Simulation summary

We ran HSE06 on the Au1 Cs2 Cu1 I6 (100) surface (I4/mmm) (16.1 Å thick film) and found that its ⟨dNN⟩ is 2.885 angstrom, its slab thickness d between the centres of the outermost atoms is 16.27 angstrom and its minimum interatomic distance is 2.437 angstrom.
We ran r²SCAN on the (11-20) surface of ZnMoN2 (P63/mmc) (7.2 Å film) and found that its ⟨dNN⟩ is 1.921 angstrom, its slab thickness d between the centres of the outermost atoms is 6.166 angstrom and its minimum interatomic distance is 1.867 angstrom.
When the Ag1 Cl6 In1 K1 (100) surface (C2) (6.9 Å thick film) is calculated with r²SCAN, the ⟨dNN⟩ is 2.494 angstrom, the slab thickness d between the centres of the outermost atoms is 5.967 angstrom and the minimum interatomic distance is 2.364 angstrom.
When the Cd3 Se2 Te1 (010) surface (Imm2) (13.2 Å thick film) is calculated with HSE06, the ⟨dNN⟩ is 2.651 angstrom, the slab thickness d between the centres of the outermost atoms is 11.48 angstrom and the minimum interatomic distance is 2.600 angstrom.